DFT results

compound  system  functional  N 2p share of the orbital emptied by vertical ionization [%]  O 2p share of the orbital emptied by vertical ionization [%]  Sb 5p share of the orbital emptied by vertical ionization [%]  Sb 5s share of the orbital emptied by vertical ionization [%]  root-mean-square radius of the orbital emptied by vertical ionization [Å]
gaseous Sb(NCO)3  name: tris(isocyanato)antimony  ωB97M-V//ωB97X-D3(BJ)  43  20  17  14  2.4